Simulation summary

PBEsol predicts that GaAlPAs (No. 156) ((0001)-plane biaxial strain: -1%) has an effective mass of electrons of 0.31 m_0.
AM05 predicts that PbZnS2 (No. 166) ((0001)-plane biaxial strain: -4.5%) has an effective mass of electrons of 0.19 m_0.
PBE predicts that Co2SbAsS2 (No. 4) (+1.6% biaxial strain in (001), no Poisson relaxation) (remark: doubtful) has an effective mass of electrons of 0.59 m_0.
LDA gives vanadium dichloride (No. 12) (-3% biaxial strain in (001), no Poisson relaxation) (remark: doubtful) an effective mass of electrons of 1.45 m_0.
PBEsol predicts that Hf3ZrO8 (I-42m) (-3% uniaxial strain along [001]) has an effective mass of electrons of 0.73 m_0.
PBE gives AuNaTe4 (No. 13) an effective mass of electrons of 0.35 m_0.
mBJ gives Ca2AlTaO6 (P4/mmm) (remark: doubtful) an effective mass of electrons of 0.50 m_0.
optB88-vdW predicts that LiPN2 (No. 122) ((001)-plane biaxial strain: -1.5%) has an effective mass of electrons of 0.44 m_0.
PBE predicts that K4ScTaCl12 (No. 166) (remark: doubtful) has an effective mass of electrons of 2.26 m_0.
PBE gives GeSi2O6 (No. 21) ((001)-plane biaxial strain: -3%) an effective mass of electrons of 0.54 m_0.
GFN1-xTB (tight binding) predicts that zinc-blende Si0.5Ge0.5 (No. 216) has an effective mass of electrons of 0.30 m_0.
r2SCAN predicts that Cd3HgZn2S6 (No. 8) (uniaxially strained by +2.4% along [100]) has an effective mass of electrons of 0.15 m_0.
PBE+D3(BJ) gives Al2AsPO8 (No. 16) ((100)-plane biaxial strain: -0.8%) an effective mass of electrons of 0.67 m_0.
PBEsol gives CaSi6N8 (No. 44) an effective mass of electrons of 1.45 m_0.
PW91 predicts that Al2B3N4P (No. 44) (+3.38% shear deformation between [001] and [100]) has an effective mass of electrons of 0.52 m_0.
rev-vdW-DF2 predicts that ordered GeS0.25Se0.75 (No. 6) ((001)-plane biaxial strain: +2%) has an effective mass of electrons of 0.25 m_0.